First-principles data

F-decorated O vacancy near the interface of amorphous SiO2 on amorphous InGaZnO4 (5.6 Å into the a-SiO2 from interface 1) was studied in HSE06 (remark: one site in one model; not checked against measurements), where its defect passivation energy, F2 molecule reference, mid-gap Fermi level of amorphous InGaZnO4 (negative = energy released) equals -4.01 eV and its defect passivation energy using HF precursor, 1/2 H2 released, mid-gap Fermi level of amorphous InGaZnO4 (negative = energy released) equals -1.10 eV.